DFT results

Ba2InBi in Amm2; PBE; cell volume per atom: 42.3 Å^3/atom
H4MnO2Cl2 in C2/m; LDA; theoretical bandgap: 1.56 eV
Zn4S3Se in Pm, substitutional Cl on the S site (site 3 of 3), x_Cl = 16.7%; PBEsol; unit-cell parameter a: 6.325 Å; lattice parameter b: 3.877 Å; c lattice constant: 6.741 Å; avg. dopant–NN distance (4 neighbors): 2.541 Å; volume change per atom: 3.571 %
TaVC (11-20) in P3m1, t_film = 6.0 Å; WC (remark: doubtful: it includes the strain energy of another functional's geometry); surface energy per unit area: 3.83 J m⁻²
BeFeNi2 (110) in P4/mmm, t_film = 7.2 Å; PBE; net spin moment: 0.82 μ_B/atom
MgNiO2 in P4/mmm; LDA (remark: doubtful); maximum atom-resolved spin moment: 0.001 Bohr magnetons
Ga3As2Sb (11-20) in P3m1, t_film = 6.2 Å; vdW-DF-cx; E_vac − E_CBM: 4.81 eV
BeBr2 in Ibam, neutral Be vacancy defect, supercell size: 30 atoms; HSE06@PBE; theoretical maximum bandgap in the neighbourhood of the Fermi energy: 3.140 eV; theoretical HOMO-LUMO gap: 2.735 eV
InGaAsSb in P3m1; PBE; unit-cell parameter a: 4.373 Å; c lattice constant: 14.45 Å
SrAu2O4 in I41/a, neutral Sr vacancy defect, supercell size: 28 atoms; PBEsol; mean outward NN displacement Δr around the defect: 0.101 Å; largest host-atom relaxation distance: 0.115 Å
MgZnO2 in P3m1, neutral Zn vacancy defect (site 1 of 3), supercell size: 36 atoms; PBEsol (remark: doubtful: the moment doesn't fit the electron count, so bands are partly filled on this k-mesh); total magnetization of the cell: 1.751 Bohr magnetons; maximum atom-resolved spin moment: 0.297 Bohr magnetons
Mn3Ir (10-10) in P63/mmc, t_film = 8.9 Å; PBEsol (remark: doubtful); N(E) within ~0.2 eV of EF: 1.031 states/eV per atom
MnFe2 in P-3m1, (0001) surface, 4.9 Å film; PBE; surface energy per unit area: 2.51 J m⁻²
Sn3Si5 in P-43m; GFN1-xTB (tight binding); longitudinal wave velocity of the polycrystalline aggregate: 5.142 km/s; S-wave velocity of the polycrystalline material: 2.511 km/s; Debye temperature from elastic constants: 285.0 K
Pd2Te2SeS in Pm, P substituting for Se, 1 in 4; PBE; ΔE_sub: 0.55 eV
Sn3GeSe8 in P-3m1, free-standing 2D crystal, 2L; LDA; cleavage energy Ecl: 0.24 J m⁻²
CsHClF in Ima2, substitutional S on the Cl site, site fraction 1/8; PBEsol; total magnetization of the cell: 1 Bohr magnetons
La3YO6 in P3m1, neutral O vacancy defect (site 3 of 6), 30-atom cell, μi = μi(pure element); MACE-MPA-0 (machine-learned potential); formation enthalpy: 5.74 eV
2H-MoTe2, neutral Mo-on-Te antisite, biaxially strained by -2% in the (0001) plane, supercell of 24 atoms, tellurium-rich; LDA (remark: doubtful: it includes the strain energy of another functional's geometry); formation enthalpy: 4.99 eV
Al4As3Sb in P3m1, neutral As vacancy defect (site 3 of 3), supercell size: 32 atoms; PBEsol (remark: doubtful); total magnetization of the cell: 0.323 Bohr magnetons; maximum atom-resolved spin moment: 0.018 Bohr magnetons
Ga3P2As in P3m1, substitutional Si on the P site (site 2 of 2), site fraction 1/8; PBEsol; ΔE_sub: 1.57 eV
RbKS3 in Cmc21; PBEsol; unit-cell parameter a: 7.365 Å; lattice parameter b: 10.01 Å; c lattice constant: 7.476 Å; theoretical density: 2.662 g/cm³; ⟨dNN⟩: 2.531 Å; average distance from K to its 9 nearest neighbors: 3.337 Å
PtPdGeSi in Pmn21, (100) surface, 5.3 Å film; PBEsol; ⟨dNN⟩: 2.408 Å; slab thickness between the outermost nuclei: 3.550 Å; shortest interatomic distance d_min: 2.365 Å
CrTaO4 in I41md; BLYP; net spin moment: 0.50 μ_B/atom